We ran PBE with spin-orbit coupling, by independent particles and with the shift to HSE06's gap, where absorption reaches 1 per μm on Hg4SeS3 (space group Pm, No. 6) (gap: HSE06, wavelength: 589, thickness: 500) (remark: by direct transitions alone, 0.63 eV above the indirect gap) and found that its photon energy at which the absorption coefficient reaches 1 μm⁻¹ with spin-orbit coupling is 2.76 eV.
We ran PBE with spin-orbit coupling, by independent particles and with the shift to HSE06's gap, where absorption reaches 1 per μm on Sc3RhO6 (space group R-3) (gap: HSE06, wavelength: 589, thickness: 500) and found that its photon energy at which the absorption coefficient reaches 1 μm⁻¹ with spin-orbit coupling is 3.98 eV.
When UCs2O4 (space group I4/mmm, No. 139) (gap: HSE06, wavelength: 589, thickness: 500) is calculated with PBE with spin-orbit coupling, by independent particles and with the shift to HSE06's gap, where absorption reaches 1 per μm (remark: by direct transitions alone, 0.56 eV above the indirect gap), the photon energy at which the absorption coefficient reaches 1 μm⁻¹ with spin-orbit coupling is 3.76 eV.